Simulation summary

formula	system	functional	remark	electronic reaction energy [eV]	reaction free energy with each gas at 1 bar (200 °C) [eV]	reaction free energy with each gas at 1 bar (300 °C) [eV]	reaction free energy with each gas at 1 bar (400 °C) [eV]
the reaction WOF4(g) + 4 SiH3CH3(g) → WSi2(s) + 2 SiF2(g) + CO(g) + 15/2 H2(g) + 3 CH3(g)	-	optB88-vdW//rev-vdW-DF2	this method missed its lab check, putting depositions too far uphill	8.09	2.04	0.97	-0.11
reaction Ir(Me-amd)(CO)2(g) + 1/2 O3(g) → Ir(s) + CH3NC(CH3)NCH2(g) + 2 CO(g) + 1/2 O2(g) + 1/2 H2O(g)	Me-amd: N,N'-dimethylacetamidinate	optB88-vdW//rev-vdW-DF2	this method missed its lab check, putting depositions too far uphill	0.68	-1.20	-1.55	-1.90
reaction Al(CH3)3(g) → 1/4 Al4C3(s) + 9/4 CH4(g)	-	rev-vdW-DF2	this method missed its lab check, putting depositions too far uphill	-1.58	-1.92	-1.98	-2.05
the reaction Mo(CH2CHCH2)4(g) + 24 N2O(g) → Mo(s) + 12 CO2(g) + 10 H2(g) + 24 N2(g)	-	r2SCAN+rVV10//rev-vdW-DF2	this method missed its lab check, putting depositions too far uphill	-56.48	-73.35	-76.27	-79.26
reaction 3 Mo(C6H6)2(g) + SiH4(g) → Mo3Si(s) + 6 C6H6(g) + 2 H2(g)	-	RPBE//rev-vdW-DF2	this method missed its lab check, putting depositions too far uphill	-6.81	-9.62	-10.20	-10.78
reaction Ru(CH2CHCHCH2)(PhEt)(g) + 16 CH3CH(CH3)OH(g) → Ru(s) + 16 CH3C(CH3)O(g) + 12 CH4(g)	PhEt: ethylbenzene	RPBE//rev-vdW-DF2	this method missed its lab check, putting depositions too far uphill	-5.20	-15.80	-17.67	-19.53
reaction MoO2Cl2(g) + 5 SiH2I2(g) → MoSi2(s) + SiCl2(g) + 2 SiO(g) + 5 H2(g) + 5 I2(g)	-	rev-vdW-DF2	this method missed its lab check, putting depositions too far uphill	7.87	3.73	2.95	2.16
reaction Co(iPr-dad)2(g) + Si2Cl6(g) → CoSi(s) + 4 CH3CHCH2(g) + SiCl2(g) + 4 HCN(g) + 4 HCl(g)	iPr-dad: 1,4-diisopropyl-1,4-diazabutadiene	r2SCAN+rVV10//rev-vdW-DF2	this method missed its lab check, putting depositions too far uphill	12.96	3.23	1.44	-0.34
reaction TaBr5(g) + 7 SiH2Cl2(g) → TaSi2(s) + 5/2 SiHCl3(g) + 5/2 SiH2Br2(g) + 13/2 HCl(g)	-	RPBE//rev-vdW-DF2	this method missed its lab check, putting depositions too far uphill	3.52	1.46	1.07	0.66
reaction 1/2 [RhCl(PF3)2]2(g) + 1/2 Zn(C2H5)2(g) → Rh(s) + 1/2 ZnCl2(g) + 2 PF3(g) + 1/2 C2H4(g) + 1/2 C2H6(g)	-	rev-vdW-DF2	this method missed its lab check, putting depositions too far uphill	0.32	-1.66	-2.03	-2.39
the reaction Ti(N(CH3)2)4(g) + 2 SiH3N(CH3)2(g) → TiSi2(s) + 6 CH3NCH2(g) + 6 H2(g)	-	rev-vdW-DF2	this method missed its lab check, putting depositions too far uphill	7.51	0.73	-0.45	-1.64
reaction 2 CoCp2(g) + 9 AlH3(N(CH3)3)(g) → Co2Al9(s) + 9 N(CH3)3(g) + 10 C2H4(g) + 7/2 H2(g)	-	RPBE//rev-vdW-DF2	this method missed its lab check, putting depositions too far uphill	-8.16	-14.92	-16.50	-18.07
reaction 2 Co(CO)3(NO)(g) + 1/2 Si2Cl6(g) + 13/2 H2(g) → Co2Si(s) + 6 CO(g) + 3 HCl(g) + 2 NH3(g) + 2 H2O(g)	-	optB88-vdW//rev-vdW-DF2	this method missed its lab check, putting depositions too far uphill	0.47	-1.99	-2.62	-3.23
reaction Ir(CH2CHCH2)3(g) + 1/2 [Al(N(CH3)2)3]2(g) → IrAl(s) + 3 CH3CHCH2(g) + 3 HCN(g) + 3 CH4(g)	-	optB88-vdW//rev-vdW-DF2	this method missed its lab check, putting depositions too far uphill	1.49	-4.94	-6.15	-7.35
the reaction RhH(CO)4(g) → Rh(s) + 7/4 C(s) + 2 CO2(g) + 1/4 CH4(g)	-	r2SCAN+rVV10//rev-vdW-DF2	this method missed its lab check, putting depositions too far uphill	-3.15	-3.34	-3.40	-3.46
reaction TaCp(CO)4(g) + 3/2 [AlI3]2(g) + 5 H2(g) → Al3Ta(s) + CpH(g) + 4 CO(g) + 9 HI(g)	-	r2SCAN+rVV10//rev-vdW-DF2	this method missed its lab check, putting depositions too far uphill	12.97	7.91	6.95	6.02
reaction Ti(C6H6)2(g) + 1/2 [Al(N(CH3)2)3]2(g) + 33/2 H2(g) → TiAl(s) + 3 CH3NCH2(g) + 12 CH4(g)	-	r2SCAN+rVV10//rev-vdW-DF2	this method missed its lab check, putting depositions too far uphill	-9.42	-6.92	-6.86	-6.74
reaction 4/3 AlH3(N(CH3)3)(g) + 1/2 [RhCl(CO)2]2(g) → RhAl(s) + 1/3 AlCl3(g) + 4/3 N(CH3)3(g) + 2 CO(g) + 2 H2(g)	-	rev-vdW-DF2	this method missed its lab check, putting depositions too far uphill	-1.52	-4.05	-4.53	-5.01
the reaction 7/3 AlH3(N(CH3)3)(g) + 1/4 [CuCl]4(g) → CuAl2(s) + 1/3 AlCl3(g) + 7/3 N(CH3)3(g) + 7/2 H2(g)	-	r2SCAN+rVV10//rev-vdW-DF2	this method missed its lab check, putting depositions too far uphill	-1.66	-3.78	-4.19	-4.60
the reaction 3 Rh(CH2CHCH2)3(g) + 4 SiH3N(CH3)2(g) → Rh3Si4(s) + 9 CH3CHCH2(g) + 4 CH3NCH2(g) + 7/2 H2(g)	-	rev-vdW-DF2	this method missed its lab check, putting depositions too far uphill	-5.53	-12.90	-14.37	-15.83
the reaction 5 Al3Sc(s) + [Al(N(CH3)2)3]2(g) → 4 Al4C3(s) + AlN(s) + 5 ScN(s) + 18 H2(g)	-	r2SCAN+rVV10//rev-vdW-DF2	this method missed its lab check, putting depositions too far uphill	-11.86	-24.83	-26.65	-28.53
reaction SiH2Cl2(g) → 1/2 Si(s) + 1/2 SiCl4(g) + H2(g)	-	RPBE//rev-vdW-DF2	not checked against measurements	0.05	-0.13	-0.16	-0.19
reaction 3 Al(CH3)3(g) + NiCl2(g) → NiAl(s) + 2 Al(CH3)2Cl(g) + 5 CH3(g)	-	optB88-vdW//rev-vdW-DF2	this method missed its lab check, putting depositions too far uphill	3.86	1.67	1.30	0.93
reaction Pt(MeCp)(CH3)3(g) + SiH3N(CH3)2(g) → PtSi(s) + cyclo[C(CH2)CHCHCHCH](g) + CH3NCH2(g) + 3/2 C2H4(g) + 4 H2(g)	-	optB88-vdW//rev-vdW-DF2	this method missed its lab check, putting depositions too far uphill	1.61	-2.39	-3.07	-3.76
reaction Ru(C6H6)(chd)(g) + 2 SiHCl3(g) → RuSi(s) + 2 C6H6(g) + SiCl4(g) + H2(g) + 2 HCl(g)	chd: 1,3-cyclohexadiene	optB88-vdW//rev-vdW-DF2	this method missed its lab check, putting depositions too far uphill	-0.59	-2.66	-3.04	-3.41
the reaction 7 CuAl2(s) + Al(C2H5)3(g) → 2 Al4C3(s) + 7 CuAl(s) + 15/2 H2(g)	-	optB88-vdW//rev-vdW-DF2	this method missed its lab check, putting depositions too far uphill	-1.54	-5.85	-6.41	-7.00
reaction Co(iPr-dad)2(g) + 3/2 Al(CH3)2Cl(g) → CoAl(s) + 1/2 AlCl3(g) + 23/6 CH3CHCH2(g) + 4 HCN(g) + 7/2 CH4(g)	iPr-dad: 1,4-diisopropyl-1,4-diazabutadiene	r2SCAN+rVV10//rev-vdW-DF2	this method missed its lab check, putting depositions too far uphill	5.66	-1.95	-3.38	-4.79
reaction Ti(CH3)Cl3(g) + 13/2 [AlH(CH3)2]2(g) → Al3Ti(s) + 7 Al(CH3)3(g) + 3 Al(CH3)2Cl(g) + 13/2 H2(g)	-	RPBE//rev-vdW-DF2	this method missed its lab check, putting depositions too far uphill	1.98	-4.55	-5.81	-7.06
reaction 11/4 Mo3Si(s) + SiH3CH3(g) → 5/4 Mo5Si3(s) + Mo2C(s) + 3 H2(g)	-	optB88-vdW//rev-vdW-DF2	not checked against measurements	-0.20	-1.51	-1.71	-1.92
reaction 1/2 [NiCl2]2(g) + H2(g) → Ni(s) + 2 HCl(g)	-	rev-vdW-DF2	this method missed its lab check, putting depositions too far uphill	-0.89	-1.06	-1.10	-1.14
reaction Ni(iPr-dad)2(g) + 3 Al(CH3)3(g) → NiAl3(s) + 6 CH3CCH(g) + 3/2 C2H2(g) + 4 HCN(g) + 14 H2(g)	iPr-dad: 1,4-diisopropyl-1,4-diazabutadiene	RPBE//rev-vdW-DF2	this method missed its lab check, putting depositions too far uphill	22.01	4.66	1.75	-1.18
the reaction Ru(C2H5)Cp(CO)2(g) → Ru(s) + 11/2 C(s) + CO2(g) + 5/2 CH4(g)	-	RPBE//rev-vdW-DF2	this method missed its lab check, putting depositions too far uphill	-3.04	-4.40	-4.66	-4.90